Calculated properties

Q: What does PBEsol with a finer k-mesh on r2SCAN+rVV10 geometries give for a shorted capacitor of polar (Pca21) Hf0.5Zr0.5O2 (001) between N-ended TiN(111) electrodes (8 cation planes thick, ordered alloy, rock-salt TiN strained to fit the film, abrupt single-domain model, polarization counted from cubic fluorite, with 1 O removed for each outermost cation at its top interface, polarized toward the top interface) (remark: the same calculation in HSE06 missed its lab check; an electrode reconstructed)?
A: The n-type Schottky barrier with polarisation pointing away from the interface is 1.26 eV, the Φ$_n$ (P pointing toward the interface) is 0.50 eV, the depth of the valence-band maximum below the electrode Fermi level (P away from the interface) is 2.73 eV and the hole injection barrier at the electrode to which the polarization points is 3.49 eV.

Task: estimate the PBEsol on r2SCAN+rVV10 geometries result for the Mo/o-Hf$_{0.5}$Zr$_{0.5}$O$_2$/Mo stack in short circuit ((001)-oriented Pca2_1 film, (110)-oriented metal) (8 cation planes thick, ordered alloy, bcc Mo strained to fit the film, single domain, polarization counted from cubic fluorite, with Si in place of all the outermost cations at its top interface, polarized toward the top interface) (remark: the same calculation in HSE06 missed its lab check; an interface reacted).
Answer: Φ$_n$ (P pointing toward the interface) 0.76 eV

Q: What does TASK on r2SCAN+rVV10 geometries give for polar o-phase (Pca21) Hf$_{0.5}$Zr$_{0.5}$O$_2$(001) with RuAl(110) top and bottom contacts shorted together (8 cation planes thick, ordered alloy, CsCl-type RuAl strained to fit the film, abrupt single-domain model, polarization counted from cubic fluorite, with 1/2 O removed and 1/2 N added for each outermost cation at its top interface, polarized toward the top interface) (remark: the same calculation in HSE06 missed its lab check)?
A: The n-type Schottky barrier with polarisation pointing away from the interface is 1.97 eV, the Φ$_n$ (P pointing toward the interface) is 2.02 eV, the depth of the valence-band maximum below the electrode Fermi level (P away from the interface) is 3.37 eV and the hole injection barrier at the electrode to which the polarization points is 3.32 eV.

Q: What does PBEsol with a finer k-mesh on r2SCAN+rVV10 geometries give for the W/o-Hf$_{0.5}$Zr$_{0.5}$O$_2$/W stack in short circuit ((001)-oriented Pca2_1 film, (110)-oriented metal) (8 cation planes thick, ordered alloy, bcc W strained to fit the film, single domain, polarization counted from cubic fluorite, with Ga in place of all the outermost cations and 1/2 O removed for each outermost cation at its top interface, polarized toward the top interface) (remark: the same calculation in HSE06 missed its lab check; an interface reacted)?
A: The n-type Schottky barrier with polarisation pointing away from the interface is 1.33 eV, the Φ$_n$ (P pointing toward the interface) is 1.63 eV, the depth of the valence-band maximum below the electrode Fermi level (P away from the interface) is 2.70 eV and the hole injection barrier at the electrode to which the polarization points is 2.40 eV.

Task: estimate the PBEsol with a finer k-mesh on r2SCAN+rVV10 geometries result for the Ru/o-Hf$_{0.5}$Zr$_{0.5}$O$_2$/Ru stack in short circuit ((111)-oriented Pca2_1 film, (0001)-oriented metal) (6 cation planes thick, ordered alloy, hcp Ru strained to fit the film, abrupt single-domain model, polarization counted from cubic fluorite, with Sn in place of all the outermost cations at its top interface, polarized away from the top interface) (remark: the same calculation in HSE06 missed its lab check; the film became distorted at an interface).
Answer: n-type Schottky barrier with polarisation pointing away from the interface 2.18 eV, Φ$_n$ (P pointing toward the interface) 1.81 eV, depth of the valence-band maximum below the electrode Fermi level (P away from the interface) 1.78 eV and hole injection barrier at the electrode to which the polarization points 2.15 eV

Task: estimate the RPBE on r2SCAN+rVV10 geometries result for the Mo/o-ZrO$_2$/Mo stack in short circuit ((001)-oriented Pca2_1 film, (110)-oriented metal) (8 cation planes thick, bcc Mo strained to fit the film, abrupt single-domain model, polarization counted from cubic fluorite, with 1/2 O removed for each outermost cation at its top interface, polarized away from the top interface) (remark: the same calculation in HSE06 missed its lab check).
Answer: n-type Schottky barrier with polarisation pointing away from the interface 1.17 eV, Φ$_n$ (P pointing toward the interface) 1.23 eV, depth of the valence-band maximum below the electrode Fermi level (P away from the interface) 2.78 eV and hole injection barrier at the electrode to which the polarization points 2.72 eV